Calculated properties

formula & case & method & remark & molecular E$_{ads}$, negative for exothermic adsorption [eV] \\
\hline
amorphous Si$_{3}$N$_{4}$ with surface densities of 4.3 NH$_{2}$ and 4.3 NH per nm² & tricarbonyl(trimethylenemethane)ruthenium adsorbed on a full inhibitor layer of benzotriazole (bound by benzotriazole + NH2* → C6H4N3* + NH3; 3.4 per nm²), less one molecule per cell,, A = 1.16 nm² per cell & ωB97M-V//r2SCAN+rVV10 & not checked against measurements; one patch of a glass that a learned potential made; the slab has a lower form & -0.82 \\